Simulation summary

rhombohedral Na3LuCl6 [R3, #146], neutral Cl vacancy defect (site 1 of 2), 30-atom simulation cell, with respect to the elemental phases / DFT (LDA) (remark: doubtful: it includes the strain energy of another functional's geometry) / formation energy: 4.89 eV
monoclinic Nb2V5Mo5 [C2/m, #12] / v2-sregTM / density of states within about 0.4 eV of the Fermi energy: 0.929 states/eV per atom